HI adsorbed on α-cristobalite SiO2(101) with 2.4 OSiMe3 and 2.4 OH per nm², coverage 0.61 per nm², intact; RPBE-D3//r2SCAN+rVV10 (remark: not checked against measurements; one of several forms of this termination); E_ads (negative for stable adsorption): -0.28 eV